Calculated properties

K3RbMgP2 (space group R3m, rhombohedral)
functional: PET-MAD-S 1.6 (machine-learned potential)
Voigt–Reuss–Hill shear modulus: 6.35 GPa
Hill-averaged Young's modulus: 16.88 GPa
elastic constant C11: 27.80 GPa
elastic constant C12: 11.33 GPa
elastic constant C13: 8.73 GPa
elastic constant C33: 36.55 GPa

CeNi2In (space group Fm-3m, cubic)
functional: SevenNet-0 (machine-learned potential)
Voigt–Reuss–Hill shear modulus: 15.57 GPa
Hill-averaged Young's modulus: 44.38 GPa
elastic constant C11: 108.8 GPa
elastic constant C12: 94.63 GPa
elastic constant C44: 26.14 GPa
Hill-averaged Poisson ratio: 0.426

GaAlAs2 (space group C2/m, monoclinic)
functional: r2SCAN meta-GGA
Voigt–Reuss–Hill shear modulus: 43.23 GPa
Hill-averaged Young's modulus: 107.0 GPa
Hill-averaged Poisson ratio: 0.238
Vickers hardness predicted by an empirical model: 6.528 GPa
longitudinal sound speed in the polycrystalline material: 5.360 km s⁻¹

Ir7Cd (space group Fm-3m), on the lattice of Ir7Ga
functional: HSE06 hybrid DFT
Voigt–Reuss–Hill shear modulus: 215.2 GPa
Hill-averaged Young's modulus: 547.2 GPa
elastic constant C11: 613.0 GPa
elastic constant C12: 291.1 GPa
elastic constant C44: 261.5 GPa
Hill-averaged Poisson ratio: 0.271

MgAg2ZrSe4 (space group I-4, tetragonal)
functional: PET-OMat-S (machine-learned potential)
Voigt–Reuss–Hill shear modulus: 10.15 GPa
Hill-averaged Young's modulus: 28.33 GPa
elastic constant C11: 53.83 GPa
elastic constant C12: 40.10 GPa
elastic constant C13: 40.87 GPa
elastic constant C33: 54.98 GPa

CeRuBiO (space group P4/nmm, tetragonal)
functional: MACE-MPA-0 (machine-learned potential)
Voigt–Reuss–Hill shear modulus: 46.46 GPa
Hill-averaged Young's modulus: 120.7 GPa
elastic constant C11: 156.0 GPa
elastic constant C12: 86.73 GPa
elastic constant C13: 78.71 GPa
elastic constant C33: 114.8 GPa

Ru5RhPt2 (space group P3m1, trigonal)
functional: PET-OMAD-S (machine-learned potential)
Voigt–Reuss–Hill shear modulus: 124.6 GPa
Hill-averaged Young's modulus: 328.9 GPa
elastic constant C11: 527.1 GPa
elastic constant C12: 193.3 GPa
elastic constant C13: 195.9 GPa
elastic constant C33: 511.9 GPa

La4Ir3Ge (space group Pmm2)
functional: MACE-MPA-0 (machine-learned potential)
Voigt–Reuss–Hill shear modulus: 20.87 GPa
Hill-averaged Young's modulus: 57.36 GPa
Hill-averaged Poisson ratio: 0.374
longitudinal sound speed in the polycrystalline material: 3.211 km s⁻¹
S-wave velocity of the polycrystalline material: 1.440 km s⁻¹
Debye temperature Θ_D from the average sound velocity: 165.7 K

Cd4ZnS5 (space group I-4m2, tetragonal)
functional: PET-MAD-S 1.6+D3(BJ) (machine-learned potential)
Voigt–Reuss–Hill shear modulus: 17.63 GPa
Hill-averaged Young's modulus: 48.48 GPa
elastic constant C11: 93.27 GPa
elastic constant C12: 39.59 GPa
elastic constant C13: 58.64 GPa
elastic constant C33: 82.90 GPa

CaMnF6 (space group P312, trigonal)
functional: r2SCAN meta-GGA
Voigt–Reuss–Hill shear modulus: 20.13 GPa
Hill-averaged Young's modulus: 52.74 GPa
largest atomic spin magnetic moment: 2.772 Bohr magnetons
energy relative to the R-3 phase: 5.85 meV per atom
Hill-averaged Poisson ratio: 0.310
longitudinal sound speed in the polycrystalline material: 4.776 km s⁻¹

BaPbHgO2Br2 (space group Cm, monoclinic)
functional: MACE-MPA-0+D3(BJ) (machine-learned potential)
Voigt–Reuss–Hill shear modulus: 14.48 GPa
Hill-averaged Young's modulus: 38.14 GPa
Hill-averaged Poisson ratio: 0.317
longitudinal sound speed in the polycrystalline material: 2.793 km s⁻¹
S-wave velocity of the polycrystalline material: 1.446 km s⁻¹
Debye temperature Θ_D from the average sound velocity: 164.3 K

Co4Pd4Pt5 (space group I4/m)
functional: PET-OMat-S (machine-learned potential)
Voigt–Reuss–Hill shear modulus: 76.37 GPa
Hill-averaged Young's modulus: 200.7 GPa
elastic constant C11: 250.3 GPa
elastic constant C12: 136.0 GPa
elastic constant C13: 148.7 GPa
elastic constant C33: 248.6 GPa

CdCu8 (space group I4/mmm, tetragonal)
functional: SevenNet-l3i5 (machine-learned potential)
Voigt–Reuss–Hill shear modulus: 31.62 GPa
Hill-averaged Young's modulus: 88.26 GPa
elastic constant C11: 191.6 GPa
elastic constant C12: 100.2 GPa
elastic constant C13: 130.8 GPa
elastic constant C33: 163.2 GPa

KSbF6 (potassium hexafluoroantimonate) (space group R-3, rhombohedral)
functional: r2SCAN meta-GGA
Voigt–Reuss–Hill shear modulus: 12.78 GPa
Hill-averaged Young's modulus: 32.27 GPa
elastic constant C11: 46.86 GPa
elastic constant C12: 16.59 GPa
elastic constant C13: 8.90 GPa

SrNi2Ga2 (space group I4/mmm, tetragonal)
functional: SevenNet-0 (machine-learned potential)
Voigt–Reuss–Hill shear modulus: 11.75 GPa
Hill-averaged Young's modulus: 32.82 GPa
elastic constant C11: 86.17 GPa
elastic constant C12: 31.56 GPa
elastic constant C13: 43.59 GPa
elastic constant C33: 68.24 GPa

TiPdGe (space group P-6m2, hexagonal)
functional: PET-OMat-S (machine-learned potential)
Voigt–Reuss–Hill shear modulus: 58.03 GPa
Hill-averaged Young's modulus: 152.9 GPa
energy relative to the Pnma phase: 72.34 meV per atom
Hill-averaged Poisson ratio: 0.317
longitudinal sound speed in the polycrystalline material: 5.195 km s⁻¹
S-wave velocity of the polycrystalline material: 2.687 km s⁻¹